At the HISS level, a Si dangling bond (backed by two C and one O) near the interface of SiO2 on 3C-SiC(001) (0.8 Å into the 3C-SiC from interface 1, total charge 0, reaction: Si• + H2 → Si-H + H) (remark: one path at one site in one model; may include a change elsewhere in the stack; the same calculation in HSE06 missed its lab check) shows a transition-state energy, ETS, with the bare neutral dangling bond and H2 in the gas phase as the energy zero of 1.54 eV and a reaction energy from isolated reactants to isolated products of 0.98 eV.